DFT results

## FePtPd2Ni4 (space group #47), neutral iron-on-platinum antisite defect, 32-atom cell, chemical potentials of the pure elements
r²SCAN results
remark: doubtful: it includes the strain energy of another functional's geometry
formation enthalpy: -0.22 eV

## hashemite (barium chromate), (100) facet, 9.0 Å thin film
HSEsol results
IP: 6.75 eV

## Li2Ba2PSb (space group P-6m2)
r²SCAN results
formation energy per atom: -1.10 eV/atom

## germanium ditelluride (GeTe2) (space group #92)
HSE06 results
volume per atom: 35.2 Å^3/atom

## MnRuFeGa (space group #160)
PBEsol+DMFT results
maximum PM-phase persistent d-shell moment: 2.685 μB
largest instantaneous d-shell magnetic moment: 3.047 μB

## NiCu2Al2 (space group #8)
WC results
remark: doubtful: it includes the strain energy of another functional's geometry
formation energy per atom: -0.33 eV/atom

## Ca2MgRh2(100) (space group #127), 6.9 Å thin film
LDA results
calculated E_gap: 0.00 eV

## Sr8TeSe3H8 (space group #12)
BEEF-vdW results
remark: doubtful: it includes the strain energy of another functional's geometry
mixing enthalpy with respect to I4/mmm Sr2TeH2 and I4/mmm Sr2SeH2: 5.701 meV/atom

## Ni5Ge(110) (space group #67), 6.0 Å thin film
r²SCAN results
average nearest-neighbor distance: 2.438 Å
slab thickness d between the centres of the outermost atoms: 4.218 Å
minimum atomic pair distance r_min: 2.425 Å

## Fe7Al2 (space group #164), neutral iron monovacancy (next to 4 Al and 10 Fe), supercell of 36 atoms
PBEsol results
average DOS within approximately ±0.4 eV of the Fermi level: 0.924 states/eV per atom
near-EF spin polarization: -10.60 %
total magnetization of the cell: 54.44 μB
maximum site-projected spin moment: 2.369 μB

## Y2BiSbO6 (space group #146)
r²SCAN results
remark: doubtful
average nearest-neighbor distance: 2.089 Å
c-axis lattice parameter: 15.68 Å
average distance between Bi and its 6 nearest neighbours: 2.608 Å
average distance between Sb and its 6 nearest neighbours: 2.564 Å

## Fe4Pt3Pd (space group #123), neutral hydrogen interstitial, 32-atom cell, chemical potentials of the pure elements
r²SCAN results
formation enthalpy: 0.28 eV

## WFePd6 (space group #123)
vdW-DF2 results
average DOS within approximately ±0.4 eV of the Fermi level: 0.873 states/eV per atom
near-EF spin polarization: -43.14 %
maximum site-projected spin moment: 3.124 μB

## Cr2CoNi5 (space group #139)
r²SCAN results
remark: doubtful: the cells may be in different spin or electronic states, so their differences needn't come from the stated change
mixing enthalpy with respect to Pm-3m CrNi3 and Pm-3m CrCo3: -16.82 meV/atom

## BeZnTe2 (space group #156), neutral native tellurium interstitial, supercell of 36 atoms
MS-B86bl results
calculated largest gap near EF: 1.621 eV
calculated E_LUMO − E_HOMO: 1.621 eV

## Pb6S2Se3Te (space group #2), neutral selenium monovacancy (site 2 of 2), 36-atom cell, chemical potentials of the pure elements
LDA results
remark: doubtful: it includes the strain energy of another functional's geometry
formation enthalpy: 2.38 eV

## InGa2S4 (space group #6)
rev-vdW-DF2 results
ρ: 4.429 g/cc
average nearest-neighbor distance: 2.417 Å
a: 6.484 Å
unit-cell edge length b: 3.641 Å
c-axis lattice parameter: 12.28 Å
conventional unit cell angle β: 98.46 °

## fcc neptunium dihydride(111), 8.9 Å thin film
PBEsol results
remark: not the ground state
net magnetic moment μ: 1.34 Bohr magnetons per atom

## Fe3Co (space group #139), neutral oxygen interstitial, supercell of 32 atoms
r²SCAN results
average DOS within approximately ±0.4 eV of the Fermi level: 0.450 states/eV per atom
near-EF spin polarization: -31.50 %
total magnetization of the cell: 76.95 μB
maximum site-projected spin moment: 2.831 μB

## MnWN2 (space group P63/mmc), neutral W vacancy, 32-atom cell
LDA results
average DOS within approximately ±0.4 eV of the Fermi level: 0.528 states/eV per atom
near-EF spin polarization: -11.01 %
maximum site-projected spin moment: 2.123 μB

## MgPb3S4 (space group #166), neutral sulfur monovacancy (next to 6 Pb), 32-atom cell, chemical potentials of the pure elements
r²SCAN results
formation enthalpy: 2.35 eV

## Sc2HfRu3 (space group #123), neutral hydrogen interstitial, supercell of 24 atoms
r²SCAN results
average DOS within approximately ±0.4 eV of the Fermi level: 0.548 states/eV per atom

## SnSe3 (space group P21/m), (010) surface, 8.2 Å film
HSEsol results
calculated E_gap: 0.00 eV

## WMoCr(100) (space group #129), 6.1 Å thin film
LDA results
WF: 4.33 eV

## InAl2N3(010) (space group #9), 9.7 Å thin film
r²SCAN results
calculated E_gap: 1.75 eV

## Rb2ThPbS4 (space group P2/m), neutral Pb-on-Th antisite, 32-atom cell
DD-r2SCANH results
remark: doubtful: the k-mesh, or the interpolation on it, may be too coarse
calculated largest gap near EF: 2.731 eV
calculated E_LUMO − E_HOMO: 0.000 eV

## InGa2N3 (space group #31), cadmium-on-indium substitution, 1 of 4 replaced
SevenNet-0 (machine-learned potential) results
substitution energy E_sub: 1.68 eV

## MgZr2Pd9 (space group #123), neutral zirconium monovacancy, supercell of 24 atoms
r2SCAN-L results
average DOS within approximately ±0.4 eV of the Fermi level: 0.778 states/eV per atom

## Ru3PtGeSi3(110) (space group #99), 6.3 Å thin film
HSE06 results
average DOS within approximately ±0.2 eV of the Fermi level: 0.295 states/eV per atom

## Hf5Zn (space group Cmmm), (010) surface, 19.4 Å film
HSE06 results
average DOS within approximately ±0.2 eV of the Fermi level: 0.829 states/eV per atom

## TiBi2(101) (space group #140), 8.9 Å thin film
r²SCAN results
WF: 4.04 eV

## NbSnS2Se2 (space group #164), vanadium-on-tin substitution, 1 of 4 replaced
rVV10 results
remark: doubtful
near-EF spin polarization: 25.71 %
total magnetization of the cell: 1.775 μB